Relaxed structures from a DFT study of a Ge dangling bond (backed by two Si and one Ge) near the interface of SiO2 on relaxed Si0.5Ge0.5(001)

They can include metastable forms and reference structures, such as a clean host or a free molecule. Learned potentials proposed many of the starting structures, and made any amorphous part.

A reaction's end (Ge47H5O72SSi89, net moment 1 μB), relaxed in r2SCAN:
214
Lattice="11.1006 0 0 0 11.1006 0 0.0499 0.6202 30.3851" pbc="T T T"
O 10.42 5.561 0.111
O 10.952 0.363 0.317
O 5.374 9.181 0.401
O 3.531 10.953 0.449
Ge 6.639 1.16 0.521
Ge 1.68 7.324 0.474
Si 4.697 4.782 0.696
Si 6.621 6.297 0.729
Si 0.966 1.469 0.788
Si 9.93 10.274 0.805
Si 9.527 4.454 0.899
Si 5.855 8.299 1.702
Si 2.707 0.321 1.822
Ge 5.624 2.931 1.912
Si 2.851 5.742 1.868
Ge 0.105 8.567 1.923
Si 8.232 0.163 2.039
Ge 10.983 3.04 2.09
Si 8.194 5.646 2.318
Ge 4.232 7.184 3.219
Ge 4.123 1.59 3.285
Si 1.458 4.383 3.298
Ge 9.728 7.177 3.343
Si 6.978 9.741 3.292
Si 1.53 9.896 3.296
Ge 9.599 1.576 3.442
Si 6.93 4.167 3.542
Ge 5.53 11.178 4.634
Ge 0.033 0.127 4.685
Si 2.784 2.993 4.701
Ge 0.031 5.717 4.707
Ge 5.505 5.678 4.729
Si 2.856 8.53 4.689
Si 8.367 8.524 4.758
Si 8.323 2.917 4.912
Ge 6.93 1.456 6.142
Ge 1.427 1.564 6.083
Si 4.109 4.335 6.135
Si 9.729 4.348 6.141
Ge 1.459 7.125 6.083
Ge 6.987 7.078 6.097
Si 4.158 9.879 6.106
Si 9.723 9.886 6.121
Ge 5.543 2.948 7.494
Ge 0.032 2.971 7.501
Si 2.758 5.694 7.507
Si 8.339 5.684 7.506
Ge 0.035 8.522 7.499
Ge 5.576 8.521 7.482
Si 2.785 11.238 7.477
Si 8.342 11.206 7.516
Ge 4.128 1.544 8.889
Ge 9.705 1.546 8.874
Si 1.414 4.332 8.899
Si 6.978 4.309 8.881
Ge 4.145 7.106 8.868
Ge 9.693 7.103 8.884
Si 1.442 9.882 8.894
Si 6.976 9.867 8.894
Si 2.78 2.973 10.263
Si 8.352 2.953 10.26
Ge 5.548 5.679 10.254
Ge 11.086 5.669 10.28
Si 2.796 8.505 10.28
Si 8.315 8.507 10.264
Ge 0.028 11.245 10.278
Ge 5.567 11.24 10.278
Si 4.124 4.333 11.646
Si 9.676 9.875 11.611
Ge 1.446 1.581 11.68
Ge 6.992 1.576 11.67
Si 9.681 4.302 11.674
Ge 1.422 7.067 11.662
Ge 6.95 7.098 11.66
Si 4.159 9.871 11.659
Ge 5.575 3.041 13.03
Si 8.292 5.659 13.026
Ge 11.058 8.496 12.973
Si 8.36 11.232 13.024
Si 2.831 11.255 13.029
Ge 0.024 2.99 13.087
Si 2.753 5.628 13.081
Ge 5.53 8.496 13.079
Si 1.376 9.881 14.269
Ge 9.712 1.549 14.433
Ge 4.262 1.568 14.411
Ge 9.695 7.013 14.378
Si 7.037 9.832 14.395
Si 6.883 4.447 14.495
Ge 4.052 7.08 14.462
Si 1.442 4.276 14.567
Si 8.267 3.001 15.734
Si 2.606 8.514 15.724
Si 8.371 8.44 15.768
Ge 5.723 11.223 15.786
Si 2.843 2.831 15.903
Ge 0.049 5.762 15.917
Ge 0.041 11.223 15.908
Ge 5.476 5.845 15.992
Ge 3.799 10.204 16.863
Si 2.107 0.795 16.997
Si 10.17 9.328 16.986
H 10.556 1.061 17.119
Si 7.122 1.545 17.138
Si 0.836 7.723 17.11
Ge 9.617 4.333 17.223
Si 4.191 4.251 17.281
Si 6.899 7.372 17.29
S 11.091 2.879 18.032
O 8.3 0.892 18.106
O 7.536 6.315 18.348
O 6.353 8.561 18.304
H 3.99 9.807 18.318
Si 5.526 2.651 18.404
O 3.228 5.007 18.427
O 9.739 9.786 18.52
O 1.933 0.723 18.668
O 1.103 7.592 18.748
O 4.406 1.55 18.873
Si 8.748 5.56 19.087
H 10.478 2.587 19.19
Si 8.885 10.972 19.214
Si 2.981 1.507 19.626
O 9.854 6.637 19.592
Si 2.362 4.539 19.721
O 0.884 5.173 19.698
O 2.327 2.953 19.837
O 6.269 3.139 19.763
Si 6.526 9.116 19.821
Si 0.35 6.688 19.863
O 7.581 10.332 19.931
O 9.858 0.647 20.285
O 8.146 4.814 20.401
O 5.086 9.63 20.386
Si 6.708 4.214 20.867
O 5.564 5.351 20.93
O 7.041 7.954 20.851
O 3.267 0.902 21.08
O 2.985 5.009 21.128
O 3.919 7.405 21.119
O 0.644 7.223 21.355
Si 4.215 5.896 21.617
Si 4.322 8.886 21.617
Si 10.438 11.389 21.77
O 9.951 9.874 22.008
O 0.943 11.412 22.008
O 3.01 9.666 22.122
O 6.852 3.443 22.267
Si 2.531 11.213 22.265
Si 6.853 7.933 22.465
O 9.778 1.281 22.848
O 5.443 8.689 22.797
Si 0.545 6.938 22.939
O 6.87 6.419 23.015
O 4.242 5.811 23.233
O 8.038 8.655 23.24
O 11.003 5.495 23.273
Si 9.555 9.116 23.368
O 1.986 7.066 23.636
O 10.653 7.989 23.64
O 3.046 0.634 23.705
Si 6.528 3.03 23.792
O 5.121 2.258 23.914
O 9.712 3.5 24.136
Si 9.25 1.98 24.202
O 7.638 1.96 24.271
Si 3.212 6.334 24.373
Si 10.082 5.001 24.508
Si 7.15 5.907 24.533
O 9.54 10.077 24.63
Si 4.016 1.419 24.741
O 6.566 4.398 24.679
O 8.75 5.889 24.715
O 2.724 5.066 25.231
O 3.924 7.407 25.34
O 3.097 2.487 25.517
O 9.825 1.311 25.562
O 6.503 6.965 25.582
O 4.701 11.539 25.847
O 10.891 5.056 25.898
Si 10.144 10.858 25.869
O 0.645 10.638 25.998
Si 3.15 3.908 26.261
Si 5.189 7.578 26.333
O 5.272 9.139 26.765
O 4.597 4.2 26.913
Si 4.501 10.529 27.112
O 9.462 10.277 27.22
O 2.908 10.279 27.282
Si 1.438 10.902 27.393
O 2.147 3.867 27.5
Si 10.613 5.018 27.482
O 1.378 1.381 27.671
O 4.986 6.699 27.677
O 9.107 5.53 27.81
O 10.806 3.503 28.065
Si 5.157 5.14 28.099
O 0.569 6.037 28.18
Si 1.184 2.852 28.279
O 6.701 4.688 28.254
O 5.003 11.145 28.541
Si 10.152 9.701 28.567
O 0.617 10.162 28.578
O 10.201 8.101 28.707
Si 7.976 5.378 28.953
Si 0.156 7.048 29.38
O 4.4 4.959 29.519
O 7.448 6.779 29.626
H 7.405 2.292 29.665
O 1.595 2.821 29.833
O 9.324 10.309 29.808
O 8.585 4.425 30.133
Si 5.047 11.259 30.18
H 2.762 8.945 30.344

A reaction's end (Ge47H5O72SSi89, net moment 1 μB), relaxed in r2SCAN:
214
Lattice="11.1006 0 0 0 11.1006 0 0.0499 0.6202 30.3851" pbc="T T T"
O 10.523 5.452 0.142
O 10.992 0.39 0.315
O 5.383 9.197 0.411
O 3.547 10.974 0.446
Ge 6.659 1.17 0.525
Ge 1.716 7.323 0.498
Si 4.71 4.795 0.713
Si 0.989 1.496 0.834
Si 6.627 6.314 0.751
Si 9.953 10.305 0.781
Si 9.534 4.43 0.923
Si 5.863 8.317 1.715
Si 2.735 0.331 1.833
Ge 5.648 2.942 1.917
Si 2.871 5.745 1.897
Ge 0.122 8.585 1.91
Si 8.256 0.171 2.041
Ge 10.976 3.03 2.146
Si 8.22 5.667 2.322
Ge 4.252 7.193 3.239
Ge 4.151 1.601 3.294
Si 1.469 4.389 3.318
Ge 9.756 7.194 3.346
Si 7 9.752 3.297
Si 1.549 9.904 3.298
Ge 9.605 1.562 3.481
Si 6.959 4.179 3.546
Ge 5.556 11.191 4.644
Ge 0.058 0.125 4.704
Si 2.806 3 4.711
Ge 0.052 5.733 4.72
Ge 5.534 5.687 4.737
Si 2.873 8.542 4.7
Si 8.391 8.534 4.763
Si 8.338 2.928 4.931
Ge 1.452 1.571 6.094
Si 4.136 4.344 6.14
Ge 1.481 7.138 6.097
Ge 7.015 7.087 6.104
Si 4.18 9.891 6.113
Si 9.747 9.889 6.136
Ge 6.947 1.468 6.161
Si 9.753 4.359 6.153
Ge 0.06 2.981 7.511
Ge 5.563 2.96 7.51
Si 2.789 5.705 7.511
Si 8.366 5.696 7.518
Ge 0.058 8.531 7.516
Ge 5.603 8.531 7.485
Si 2.811 11.25 7.49
Si 8.368 11.217 7.526
Ge 4.152 1.555 8.907
Ge 9.731 1.554 8.885
Si 1.452 4.341 8.903
Si 7.006 4.32 8.89
Ge 4.174 7.116 8.872
Ge 9.721 7.111 8.9
Si 1.465 9.897 8.905
Si 7.004 9.874 8.9
Si 2.81 2.986 10.283
Si 8.381 2.964 10.267
Ge 0.027 5.677 10.282
Ge 5.58 5.694 10.262
Si 2.825 8.519 10.278
Si 8.344 8.521 10.275
Ge 0.052 11.258 10.298
Ge 5.601 11.25 10.285
Si 9.703 9.881 11.634
Ge 1.468 1.599 11.7
Ge 7.026 1.581 11.678
Si 4.167 4.346 11.659
Si 9.727 4.308 11.67
Ge 1.458 7.081 11.661
Ge 6.983 7.111 11.668
Si 4.191 9.88 11.657
Ge 5.62 3.048 13.041
Si 8.353 5.674 13.009
Ge 11.092 8.49 12.984
Si 8.385 11.244 13.048
Si 2.865 11.265 13.028
Ge 0.05 3.012 13.117
Si 2.794 5.652 13.078
Ge 5.555 8.51 13.081
Si 1.411 9.886 14.269
Ge 4.274 1.589 14.414
Ge 9.727 7.011 14.405
Si 7.036 9.855 14.409
Ge 9.722 1.574 14.463
Si 6.984 4.444 14.471
Ge 4.101 7.084 14.472
Si 1.47 4.335 14.568
Si 2.646 8.524 15.728
Si 8.337 3.026 15.792
Si 8.389 8.467 15.757
Ge 0.092 11.222 15.768
Ge 5.726 11.255 15.811
Si 2.844 2.876 15.885
Ge 5.587 5.824 15.922
Ge 0.08 5.766 15.982
Si 10.188 9.413 16.936
Ge 3.757 10.267 16.86
Si 2.017 0.861 16.964
Si 0.847 7.803 17.105
Si 7.165 1.556 17.163
Si 4.322 4.23 17.188
Ge 9.812 4.187 17.291
Si 6.963 7.329 17.27
O 8.418 0.907 18.034
O 3.502 5.142 18.325
O 7.654 6.265 18.279
O 6.331 8.455 18.302
H 3.933 9.882 18.32
Si 5.513 2.592 18.423
O 9.77 9.795 18.49
O 1.827 0.768 18.628
O 1.02 7.789 18.767
O 4.369 1.49 18.86
Si 8.809 5.465 19.07
O 1.046 5.298 19.231
Si 8.893 10.965 19.177
O 2.334 3.069 19.439
Si 2.9 1.574 19.539
Si 2.486 4.649 19.485
O 9.894 6.543 19.622
O 6.089 3.169 19.826
Si 0.397 6.676 19.773
Si 6.505 9.105 19.78
O 7.531 10.346 19.794
H 10.731 2.883 19.946
O 9.799 0.619 20.295
O 5.065 9.643 20.321
O 8.077 4.78 20.358
Si 6.633 4.254 20.872
O 7.038 8.022 20.88
O 2.988 5.008 20.969
O 5.554 5.45 20.972
O 3.029 1.123 21.07
O 3.827 7.457 21.071
S 11.001 3.3 21.192
O 0.77 6.94 21.318
H 9.703 3.416 21.496
Si 4.261 8.94 21.548
Si 4.141 5.949 21.56
Si 10.345 11.368 21.791
O 9.936 9.805 21.926
O 2.972 9.783 21.993
O 0.829 11.39 22.138
Si 2.434 11.296 22.248
O 6.817 3.495 22.281
Si 6.798 8.038 22.49
O 5.347 8.735 22.758
O 9.504 1.077 22.91
Si 0.476 6.756 22.893
O 6.876 6.531 23.056
O 4.089 5.85 23.17
O 11.045 5.301 23.348
O 10.344 7.68 23.319
O 7.917 8.869 23.276
Si 9.514 9.036 23.267
O 3.001 0.655 23.69
O 1.829 7.083 23.725
Si 6.421 3.096 23.797
O 5.024 2.304 23.888
O 9.775 3.315 24.222
Si 9.107 1.865 24.258
O 7.513 2.052 24.351
Si 3.128 6.367 24.373
Si 7.119 5.928 24.541
Si 10.07 4.849 24.556
O 9.872 9.818 24.598
Si 3.953 1.44 24.738
O 6.393 4.479 24.654
O 8.707 5.707 24.707
O 2.72 5.093 25.264
O 3.923 7.431 25.29
O 3.04 2.498 25.541
O 9.588 1.09 25.588
O 6.521 6.999 25.611
O 4.655 11.559 25.838
O 10.859 4.982 25.948
Si 10.166 10.714 25.863
O 0.67 10.76 26.061
Si 3.125 3.92 26.285
Si 5.169 7.595 26.315
O 5.245 9.155 26.754
O 4.577 4.177 26.947
Si 4.492 10.553 27.115
O 9.489 10.057 27.18
O 2.907 10.306 27.341
O 2.126 3.891 27.529
Si 10.607 5.017 27.532
Si 1.441 10.938 27.471
O 4.937 6.7 27.646
O 1.405 1.398 27.832
O 9.107 5.546 27.848
Si 5.14 5.153 28.101
O 10.808 3.522 28.165
O 0.571 6.071 28.166
O 6.691 4.721 28.256
Si 1.198 2.893 28.367
O 5.031 11.162 28.537
Si 10.153 9.647 28.594
O 0.613 10.122 28.597
O 10.182 8.07 28.875
Si 7.962 5.397 28.975
Si 0.193 7.016 29.432
O 4.401 4.993 29.534
O 7.441 6.802 29.642
H 7.427 2.3 29.67
O 9.329 10.374 29.776
O 1.627 2.914 29.917
O 8.562 4.443 30.16
Si 5.063 11.274 30.179
H 2.793 8.937 30.349

A reaction's end (Ge47H5O72SSi89, net moment 1 μB), relaxed in r2SCAN:
214
Lattice="11.1006 0 0 0 11.1006 0 0.0499 0.6202 30.3851" pbc="T T T"
O 10.432 5.542 0.116
O 10.967 0.374 0.326
O 5.379 9.193 0.405
Ge 6.646 1.168 0.527
Ge 1.683 7.327 0.48
O 3.536 10.964 0.457
Si 4.696 4.796 0.709
Si 6.62 6.31 0.746
Si 0.977 1.479 0.813
Si 9.937 10.289 0.81
Si 9.523 4.455 0.911
Si 5.857 8.314 1.71
Si 2.719 0.327 1.837
Ge 5.632 2.941 1.916
Si 2.854 5.752 1.884
Ge 0.112 8.577 1.927
Si 8.24 0.174 2.049
Ge 10.983 3.047 2.108
Si 8.202 5.66 2.328
Ge 4.239 7.195 3.23
Ge 4.137 1.598 3.295
Si 1.464 4.391 3.31
Si 6.987 9.751 3.3
Si 1.54 9.901 3.305
Ge 9.741 7.186 3.352
Ge 9.606 1.581 3.46
Si 6.942 4.175 3.549
Ge 5.543 11.189 4.646
Ge 0.046 0.133 4.696
Si 2.796 3.001 4.709
Ge 0.043 5.727 4.72
Ge 5.518 5.687 4.735
Si 2.867 8.54 4.702
Si 8.379 8.533 4.765
Si 8.333 2.928 4.925
Ge 1.443 1.571 6.093
Si 4.125 4.342 6.141
Ge 1.472 7.133 6.096
Ge 7.003 7.085 6.103
Si 4.172 9.888 6.117
Si 9.738 9.892 6.131
Ge 6.943 1.465 6.156
Si 9.745 4.355 6.155
Ge 0.051 2.977 7.514
Ge 5.557 2.957 7.505
Si 2.778 5.702 7.514
Si 8.356 5.695 7.516
Ge 0.05 8.53 7.511
Ge 5.595 8.528 7.489
Si 2.801 11.248 7.49
Si 8.359 11.214 7.525
Ge 9.723 1.549 8.887
Ge 4.146 1.552 8.905
Si 1.443 4.337 8.907
Si 6.998 4.317 8.889
Ge 4.166 7.112 8.874
Ge 9.713 7.109 8.898
Si 1.457 9.893 8.904
Si 6.997 9.871 8.902
Si 2.806 2.982 10.284
Si 8.373 2.961 10.267
Ge 5.572 5.688 10.262
Ge 11.116 5.673 10.284
Si 2.816 8.515 10.279
Si 8.337 8.517 10.276
Ge 5.594 11.248 10.286
Ge 0.044 11.251 10.299
Si 9.698 9.873 11.638
Ge 1.462 1.593 11.698
Ge 7.02 1.579 11.681
Si 4.164 4.338 11.664
Si 9.717 4.302 11.675
Ge 1.452 7.075 11.661
Ge 6.976 7.104 11.667
Si 4.183 9.877 11.658
Si 8.338 5.665 13.014
Ge 11.085 8.479 12.987
Si 8.381 11.242 13.049
Si 2.859 11.263 13.031
Ge 0.046 3.003 13.116
Ge 5.617 3.042 13.05
Si 2.787 5.644 13.079
Ge 5.549 8.503 13.078
Si 1.406 9.88 14.267
Ge 4.268 1.587 14.424
Ge 9.721 6.998 14.403
Si 7.029 9.853 14.402
Ge 9.717 1.571 14.469
Si 6.972 4.436 14.489
Ge 4.094 7.079 14.469
Si 1.466 4.324 14.57
Si 2.64 8.515 15.724
Si 8.386 8.464 15.74
Si 8.337 3.026 15.802
Ge 0.091 11.213 15.77
Ge 5.717 11.244 15.812
Si 2.841 2.876 15.903
Ge 5.563 5.817 15.933
Ge 0.061 5.744 15.972
Si 10.19 9.394 16.924
Ge 3.751 10.254 16.863
Si 2.014 0.854 16.971
Si 0.843 7.77 17.088
Si 7.149 1.553 17.156
Si 4.283 4.255 17.234
Si 6.982 7.301 17.245
Ge 9.839 4.141 17.328
H 10.844 3.067 17.772
O 8.386 0.886 18.041
O 7.723 6.205 18.176
O 3.423 5.181 18.344
O 6.362 8.405 18.306
H 3.937 9.863 18.321
Si 5.507 2.597 18.433
O 9.768 9.776 18.476
O 1.827 0.767 18.635
O 1.042 7.73 18.749
O 4.375 1.474 18.847
Si 8.829 5.437 19.072
Si 8.891 10.943 19.168
O 2.377 3.07 19.442
O 0.983 5.256 19.404
Si 2.911 1.566 19.539
Si 2.464 4.649 19.538
O 9.871 6.565 19.62
O 6.129 3.114 19.842
Si 0.366 6.703 19.804
Si 6.528 9.058 19.779
O 7.55 10.301 19.809
O 9.824 0.586 20.271
O 5.084 9.589 20.315
O 8.04 4.83 20.355
S 10.774 3.202 20.911
Si 6.638 4.232 20.874
O 5.522 5.399 20.939
O 7.054 7.961 20.871
O 2.958 4.997 21.029
O 3.065 1.113 21.066
O 3.833 7.425 21.125
O 0.702 7.086 21.336
Si 4.148 5.911 21.593
Si 4.292 8.912 21.563
Si 10.381 11.372 21.768
H 0.082 4.041 21.879
O 3.019 9.775 22.012
O 9.882 9.848 21.982
O 0.867 11.345 22.102
Si 2.471 11.287 22.242
O 6.819 3.502 22.296
Si 6.814 7.96 22.477
O 5.394 8.715 22.759
O 9.638 1.204 22.858
Si 0.54 6.908 22.93
O 6.819 6.454 23.048
O 4.145 5.785 23.204
O 11.057 5.454 23.337
O 7.968 8.7 23.287
Si 9.511 9.098 23.346
O 10.563 7.915 23.542
O 3.026 0.67 23.683
O 1.951 7.124 23.673
Si 6.483 3.079 23.814
O 5.082 2.297 23.922
O 9.739 3.457 24.109
Si 9.195 1.959 24.209
O 7.59 2.018 24.318
Si 3.183 6.359 24.379
Si 10.078 4.957 24.529
Si 7.138 5.929 24.551
O 9.607 10.016 24.635
Si 3.976 1.449 24.739
O 6.509 4.441 24.709
O 8.743 5.848 24.691
O 2.694 5.115 25.269
O 3.962 7.421 25.305
O 3.056 2.522 25.514
O 9.771 1.278 25.561
O 6.538 6.995 25.621
O 4.655 11.565 25.849
O 10.856 4.995 25.931
Si 10.145 10.838 25.872
O 0.65 10.674 26.021
Si 3.121 3.934 26.275
Si 5.198 7.6 26.334
O 5.263 9.163 26.761
O 4.571 4.211 26.93
Si 4.488 10.55 27.116
O 9.461 10.252 27.22
O 2.9 10.285 27.312
Si 1.433 10.916 27.422
O 2.123 3.883 27.518
Si 10.596 5.007 27.517
O 1.383 1.392 27.717
O 4.965 6.716 27.671
O 9.092 5.528 27.831
O 10.798 3.506 28.131
Si 5.138 5.16 28.106
O 0.554 6.051 28.175
Si 1.184 2.864 28.32
O 6.681 4.705 28.265
O 5.004 11.164 28.543
Si 10.144 9.702 28.58
O 0.609 10.161 28.593
O 10.187 8.104 28.744
Si 7.957 5.386 28.971
Si 0.154 7.048 29.392
O 4.386 4.989 29.53
O 7.439 6.792 29.638
H 7.414 2.295 29.67
O 9.322 10.333 29.814
O 1.618 2.841 29.867
O 8.563 4.435 30.154
Si 5.051 11.272 30.184
H 2.765 8.944 30.342

A reaction's end (Ge47H5O72SSi89, net moment 1 μB), relaxed in r2SCAN:
214
Lattice="11.1006 0 0 0 11.1006 0 0.0499 0.6202 30.3851" pbc="T T T"
O 10.453 5.529 0.132
O 10.956 0.369 0.328
O 5.373 9.187 0.418
Ge 6.645 1.164 0.54
Ge 1.692 7.328 0.501
O 3.533 10.965 0.452
Si 4.701 4.786 0.714
Si 6.622 6.304 0.748
Si 0.964 1.476 0.812
Si 9.932 10.282 0.818
Si 9.529 4.446 0.918
Si 5.855 8.305 1.72
Si 2.712 0.327 1.832
Ge 5.628 2.935 1.929
Si 2.857 5.741 1.891
Ge 0.107 8.573 1.937
Si 8.236 0.165 2.06
Ge 10.978 3.037 2.122
Si 8.2 5.652 2.33
Ge 4.24 7.184 3.241
Ge 4.127 1.592 3.3
Si 1.46 4.384 3.318
Si 6.982 9.742 3.31
Si 1.537 9.9 3.309
Ge 9.734 7.179 3.36
Ge 9.601 1.571 3.473
Si 6.94 4.17 3.557
Ge 5.533 11.181 4.65
Ge 0.043 0.124 4.708
Si 2.789 2.994 4.718
Ge 0.037 5.72 4.727
Ge 5.515 5.678 4.747
Si 2.861 8.534 4.705
Si 8.373 8.525 4.776
Si 8.325 2.921 4.933
Ge 1.435 1.566 6.105
Si 4.114 4.335 6.149
Ge 1.466 7.13 6.101
Ge 6.995 7.079 6.116
Si 4.162 9.882 6.123
Si 9.731 9.885 6.141
Ge 6.931 1.458 6.161
Si 9.733 4.351 6.16
Ge 0.037 2.976 7.517
Ge 5.548 2.952 7.511
Si 2.767 5.695 7.514
Si 8.347 5.686 7.524
Ge 0.042 8.524 7.52
Ge 5.584 8.526 7.495
Si 2.793 11.239 7.495
Si 8.348 11.21 7.527
Ge 4.136 1.545 8.912
Ge 9.705 1.55 8.89
Si 1.43 4.333 8.908
Si 6.99 4.31 8.897
Ge 4.15 7.106 8.878
Ge 9.701 7.102 8.908
Si 1.452 9.886 8.912
Si 6.988 9.871 8.906
Si 2.786 2.981 10.274
Si 8.358 2.961 10.274
Ge 5.557 5.679 10.26
Ge 11.105 5.665 10.291
Si 2.81 8.511 10.285
Si 8.326 8.517 10.276
Ge 0.034 11.247 10.289
Ge 5.591 11.243 10.291
Si 9.686 9.881 11.63
Ge 1.455 1.581 11.687
Ge 7.014 1.575 11.693
Si 4.131 4.334 11.652
Si 9.692 4.304 11.683
Ge 1.441 7.068 11.666
Ge 6.965 7.098 11.661
Si 4.177 9.873 11.657
Ge 5.59 3.057 13.031
Si 8.314 5.666 13.018
Ge 11.075 8.492 12.972
Si 8.376 11.232 13.047
Si 2.846 11.253 13.011
Ge 0.04 3 13.1
Si 2.774 5.632 13.076
Ge 5.548 8.504 13.077
Si 1.401 9.877 14.258
Ge 4.262 1.575 14.408
Ge 9.698 7.023 14.395
Si 7.042 9.84 14.407
Ge 9.73 1.562 14.469
Si 6.906 4.467 14.483
Ge 4.077 7.077 14.459
Si 1.468 4.289 14.565
Si 8.246 3.002 15.722
Si 2.631 8.512 15.71
Si 8.397 8.475 15.782
Ge 0.127 11.203 15.782
Ge 5.73 11.239 15.789
Si 2.859 2.868 15.915
Ge 0.092 5.788 15.917
Ge 5.527 5.852 15.968
Ge 3.805 10.208 16.858
Si 2.096 0.792 16.975
Si 10.202 9.415 16.973
Si 7.125 1.547 17.143
Si 0.851 7.771 17.1
Ge 9.566 4.391 17.156
Si 4.253 4.271 17.255
Si 6.914 7.393 17.278
H 0.859 2.998 17.632
O 8.334 0.914 18.099
S 10.767 2.598 18.155
O 6.332 8.566 18.296
H 3.965 9.831 18.322
Si 5.532 2.649 18.404
O 3.329 5.087 18.407
O 7.54 6.351 18.368
O 9.783 9.84 18.523
O 1.912 0.727 18.653
O 1.094 7.62 18.747
O 4.404 1.537 18.853
Si 8.728 5.557 19.088
Si 8.886 10.989 19.222
H 11.03 3.158 19.351
Si 2.972 1.527 19.585
O 0.915 5.153 19.552
O 9.865 6.596 19.599
O 2.315 2.996 19.663
Si 2.428 4.587 19.651
O 6.223 3.124 19.798
Si 0.365 6.663 19.825
Si 6.511 9.124 19.808
O 7.574 10.334 19.905
O 9.825 0.673 20.317
O 8.127 4.793 20.39
O 5.072 9.646 20.371
Si 6.686 4.212 20.878
O 5.557 5.367 20.938
O 7.02 7.972 20.854
O 3.208 1.004 21.078
O 2.981 5.009 21.095
O 3.895 7.42 21.124
O 0.691 7.11 21.334
Si 4.201 5.91 21.613
Si 4.3 8.912 21.601
Si 10.412 11.397 21.793
O 9.966 9.866 22
O 0.917 11.456 22.024
O 2.99 9.718 22.07
O 6.844 3.46 22.286
Si 2.509 11.261 22.256
Si 6.828 7.966 22.469
O 5.412 8.719 22.789
O 9.727 1.257 22.883
Si 0.538 6.87 22.923
O 6.851 6.455 23.026
O 4.21 5.805 23.224
O 8.008 8.71 23.231
O 11.013 5.425 23.278
Si 9.55 9.093 23.347
O 10.594 7.908 23.556
O 3.04 0.65 23.7
O 1.958 7.053 23.655
Si 6.504 3.051 23.811
O 5.095 2.282 23.924
Si 9.213 1.958 24.244
O 9.714 3.466 24.199
O 7.603 1.976 24.301
Si 3.2 6.332 24.383
Si 10.08 4.978 24.526
Si 7.143 5.925 24.537
O 9.609 10.014 24.633
O 6.538 4.425 24.685
O 8.746 5.873 24.692
Si 4.001 1.427 24.753
O 2.731 5.067 25.251
O 3.931 7.413 25.326
O 3.078 2.487 25.535
O 9.766 1.257 25.591
O 6.513 6.986 25.592
O 10.886 5.08 25.911
Si 10.146 10.816 25.887
O 4.689 11.542 25.851
O 0.652 10.657 26.024
Si 3.147 3.906 26.284
Si 5.186 7.585 26.337
O 5.26 9.144 26.77
O 4.598 4.187 26.933
Si 4.498 10.538 27.128
O 9.464 10.215 27.225
O 2.906 10.294 27.309
Si 1.435 10.914 27.425
O 2.144 3.874 27.521
Si 10.613 5.036 27.498
O 1.371 1.39 27.71
O 4.973 6.694 27.669
O 9.107 5.547 27.823
O 10.802 3.517 28.072
Si 5.158 5.14 28.11
O 0.576 6.051 28.189
Si 1.177 2.866 28.306
O 6.706 4.7 28.257
Si 10.15 9.687 28.594
O 0.613 10.157 28.596
O 5.014 11.151 28.551
O 10.2 8.092 28.765
Si 7.976 5.388 28.968
Si 0.173 7.041 29.413
O 4.406 4.967 29.532
O 7.445 6.787 29.639
H 7.415 2.293 29.684
O 9.321 10.325 29.817
O 1.583 2.847 29.86
O 8.585 4.432 30.144
Si 5.052 11.267 30.195
H 2.772 8.946 30.362
